Calculated properties

r²SCAN+rVV10 predicts that SiMe3F adsorbed on amorphous SiO2 with 4.1 OH per nm² (coverage 0.69 per nm², intact) (remark: one small patch, and a learned potential made the glass; the surface is metastable, as it has a lower form) has a smallest H-acceptor separation among surface-donated O-H···F hydrogen bonds of 1.92 Å and a largest change in Si-F bond length on adsorption of 0.036 Å.